DFT results

compound, symmetry, method, shear modulus [GPa], elastic modulus (E) [GPa]
PaPt3B2, Cmmm, r2SCAN, 70, 190
tetragonal Li5SbTe, No. 109, r2SCAN+rVV10, 24, 57
Ir2MnSn, Pmmm, r2SCAN, 91, 239
rhombohedral Be6Fe5Mn2, No. 166, PBEsol, 122, 290
tetragonal Mn2CrTi2C2, No. 139, PBEsol, 129, 317
tetragonal GaBeFe6, No. 123, PBEsol, 68, 181
tetragonal Ga2Pt, No. 85, r2SCAN, 34, 94
tetragonal PdNi3Co4, No. 123, r2SCAN, 71, 191
Nb3Sb, Pm-3n, r2SCAN, 87, 225
orthorhombic Co5Mo6Si7, No. 63, r2SCAN, 151.3, 383
β-Li3PO4, No. 31, r2SCAN, 46, 115
tetragonal Be3CoO, No. 115, r2SCAN, 73.5, 191
tetragonal CrMn6O7, No. 131, r2SCAN+U, 27, 76
triclinic MgCu5O8, No. 2, r2SCAN, 51, 133
monoclinic BiLaO4, No. 14, r2SCAN, 65, 168
monoclinic W2Co2NiLi2Na2O11, No. 5, r2SCAN+U, 19, 52